Calculated properties

r2SCAN gives Ba2Ca3Sb3As in P63/mcm a magnetization M of 0.00 μB per atom. PBE predicts that Mg2EuN2 in P-3m1, #164 has a magnetization M of 1.40 μB per atom. HSEsol gives K2PtBr6 (dipotassium hexabromoplatinate) in P2_1/c, #14 a magnetization M of 0.00 μB per atom. PBE gives LiSi2BO6 in C2 a magnetization M of 0.00 μB per atom.